Simulation summary

Formula & Space group & System & Method & Remark & Result & experimental value \\
\hline
Na13LiMn2O9 & P3, trigonal & - & PBE+U & - & E_f -1.59 eV per atom & - \\
CsSnBrI2 perovskite & P4/mmm & +1.5% biaxial strain in the (001) plane & rev-vdW-DF2 & - & calculated band-gap energy 0.57 eV & unstrained CsSnBrI2 (phase not stated): optical gap 1.37 eV (Tauc plot) \\
Au2CuSn3 & P63/mmc, hexagonal & - & PBEsol & - & V/N 21.1 Å^3/atom & - \\
PtNiGeSi & Pm, monoclinic & biaxially strained by +2% in the (010) plane, cell otherwise fixed & r2SCAN & - & density of states N(E) averaged over approximately E_F ± 0.2 eV 0.362 states/eV per atom & - \\
MgCd2ZnSe4 & P3m1, trigonal & - & SevenNet-0+D3(BJ) (machine-learned potential) & - & E_f -0.75 eV per atom & - \\
CdSe & - & sheet & PBEsol & - & calculated minimum vertical band gap 1.593 eV & - \\
Ga3NPAs & Imm2 & - & PBEsol & - & incompressibility 97 GPa & - \\
TaFe2B4 & Immm, orthorhombic & - & PBE & doubtful: it includes the strain energy of another functional's geometry & E_f -0.50 eV per atom & - \\
LiSbTe2 & R-3m, rhombohedral & - & MACE-MPA-0 (machine-learned potential) & - & E_f -0.46 eV per atom & - \\
Ga4Se3S & P3m1, trigonal & - & PBEsol+D3(BJ) & doubtful: it includes the strain energy of another functional's geometry & E_f -0.56 eV per atom & - \\
TiOCl & - & sheet & LDA & - & mean nearest-neighbour (NN) spacing 2.109 angstrom; vertical height h between the lowest and highest atoms 4.891 angstrom; lattice parameter a 3.172 angstrom; lattice parameter b 3.948 angstrom; mean bond length between the Ti site and its 4 nearest neighbours 2.007 angstrom & - \\
RuCoB2 & P21/m, monoclinic & fixed FeCoB2 cell & PBEsol & - & mean nearest-neighbour (NN) spacing 1.942 angstrom; mean bond length between the Ru site and its 7 nearest neighbours 2.162 angstrom & - \\
NbWS2Se2 & P-6m2, hexagonal & - & r2SCAN+rVV10 & - & density of states N(E) averaged over approximately E_F ± 0.2 eV 0.473 states/eV per atom & - \\
TiSiC2 & P3m1 & P3m1 order with 38% unlike pairs & PET-OMAD-S (machine-learned potential) & - & E_f -0.11 eV per atom & - \\
InBi & Pmmn & - & PBE+rVV10L & - & density of states N(E) averaged over approximately E_F ± 0.4 eV 0.499 states/eV per atom & - \\
CeTe3 & - & sheet & LDA & doubtful & density of states N(E) averaged over approximately E_F ± 0.2 eV 1.606 states/eV per atom; spin polarisation near the Fermi level 79.56 % & - \\